Simulation summary

formula & symmetry & system & method & formation energy [eV per atom] \\
\hline
ordered LaPtSi0.5Ge0.5 & Imm2, #44 & 1/1 SL & r2SCAN meta-GGA & -1.25 \\